Calculated properties

| crystal | space group | functional | ΔE$_f$ [eV per atom] |
|---|---|---|---|
| rhombohedral ZrTiMn$_3$Ni | R3, No. 146 | r²SCAN | -0.19 |
| tetragonal BaCrAs | P4/nmm, No. 129 | r2SCAN+rVV10 | -0.78 |
| monoclinic Ho$_2$CrO$_2$S$_4$ | P2$_1$/c, No. 14 | r2SCAN+rVV10 | -2.17 |
| Nd2PdPb | Pnma | r²SCAN | -0.77 |
| hexagonal Sc$_4$Zr$_5$S$_9$ | P-6m2, No. 187 | r2SCAN+rVV10 | -2.00 |
| orthorhombic Ba$_2$BiCoO$_5$ | Pbcm, No. 57 | r2SCAN+U | -2.09 |
| trigonal Hf$_4$VC$_3$As$_2$ | P-3m1, No. 164 | GGA-PBEsol | -0.93 |
| V2Mn3C3 | C2/m | r²SCAN | -0.27 |
| NiSnSb2 | Immm | r²SCAN | -0.11 |
| MoMnIr6 | P-6m2 | r2SCAN+rVV10 | -0.29 |
| trigonal CuInXeBr$_4$ | P3, No. 143 | r2SCAN+rVV10 | -0.68 |
| tetragonal Pt$_2$TiGe | I4/mmm, No. 139 | r²SCAN | -0.66 |
| monoclinic MgTi$_3$Se$_6$ | C2/m, No. 12 | r2SCAN+rVV10 | -1.35 |
| monoclinic HfGeF$_8$ | C2/c, No. 15 | r2SCAN+rVV10 | -3.28 |
| Ca3IrO5 | Pnma | r²SCAN | -2.45 |
| triclinic Ag$_4$P$_3$ | P-1, No. 2 | r2SCAN+rVV10 | 0.02 |